{"compound": "FrVCl3", "space_group": "P63/mmc", "method": "r2SCAN+U+rVV10", "atomic volume [Å³/atom]": 27.7}
{"compound": "BaSmCuS3", "space_group": "Cmcm", "method": "r2SCAN", "elastic tensor component C11 [GPa]": 121, "elastic tensor component C12 [GPa]": 37.7, "elastic tensor component C13 [GPa]": 23.8, "elastic tensor component C22 [GPa]": 81.7, "elastic tensor component C23 [GPa]": 33.0, "elastic tensor component C33 [GPa]": 116}
{"compound": "C30H22N4O8", "space_group": "P-1", "method": "r2SCAN+rVV10", "DOS effective mass md* of the conduction band [m₀]": 8.0, "CB effective density of states at 300 K [cm⁻³]": 5.6e+20, "splitting between the lowest and second-lowest conduction bands [eV]": 0.11, "effective hole mass [m₀]": 21, "m*_DOS,h [m₀]": 9.4, "effective density of states for holes at T = 300 K [cm⁻³]": 7.3e+20}
{"compound": "AlICl6", "space_group": "P21", "method": "r2SCAN+rVV10", "effective mass of electrons [m₀]": 8.00}